1. KEuPSe4 in P21/m: r2SCAN+rVV10 magnetic moment per atom 0.00 μB/atom
2. Eu3MnAlS7 in P63: DFT-r2SCAN Drude plasma energy ħΩ_p 0.44 eV, square root of the mean-square Fermi velocity 0.40 ×10⁵ m/s, product of resistivity and mean free path 113 ×10⁻¹⁶ Ω m², plasma frequency along the direction where it is lowest 0.38 eV, largest intraband plasma frequency 0.47 eV, best-axis ρλ 103 ×10⁻¹⁶ Ω m²
3. HfVSi in I4/mmm, No. 139: DFT-r2SCAN (remark: metallic, and in good metals electrons carry most of the heat) B/G 1.94, longitudinal speed of sound 5.32 km s⁻¹, S-wave velocity V_S 2.94 km s⁻¹, v_m 3.27 km s⁻¹, Debye characteristic temperature 387 K, minimum lattice thermal conductivity 0.98 W/(m·K)
4. Mn₂FeGa₃ in Cmce, No. 64: DFT-r2SCAN iron electric field gradient (V_zz) -2.39 ×10²¹ V/m², EFG asymmetry parameter η at the Fe site 0.80
5. BaAlSbSe₄ in P2₁/m, No. 11: r2SCAN+rVV10 shifted to the HSE06 gap zero-frequency electronic refractive index 2.61, optical dielectric constant 6.82, index of refraction at 589 nm 2.89, long-wavelength birefringence 0.030, birefringence Δn at 589 nm 0.086, direct absorption edge (α = 1 μm⁻¹) 2.59 eV
6. Ce₄C₂I₂Br₃ in C2/m, No. 12: r2SCAN+rVV10 shortest C–C bond length 1.41 Å, nearest-neighbour bond length d(Ce–C) 2.28 Å, nearest-neighbour bond length d(Ce–Br) 2.97 Å, nearest-neighbour bond length d(Ce–I) 3.22 Å
7. Hf₂VSe₆ in C2/m, No. 12: r2SCAN+rVV10 average volume per atom 24.3 Å^3/atom
8. RbLi₄NbO₅ in P1̄, No. 2: DFT-r2SCAN computed smallest valence-to-conduction band separation at the same k-point 4.51 eV
9. LiYNi2Ge2 in P-3m1: DFT-HSE06 computed band gap E_g 0.00 eV
10. AlB2-type manganese diboride: DFT-r2SCAN color coordinate L* 74, redness (a*) 3, yellowness (b*) 2, colour coordinate C* (CIELAB) 4
11. MgCd2(PO4)2 in P-1: DFT-r2SCAN phosphorus electric field gradient (V_zz) -1.30 ×10²¹ V/m², EFG asymmetry parameter η at the P site 0.39
12. Ag2GeSeS2 in Cmc21: r2SCAN with spin–orbit coupling spin splitting of the valence band 29 meV, energy separation of the spin-split conduction bands 2 meV, SOC-induced spin-splitting parameter α (conduction band) 0.22 eV Å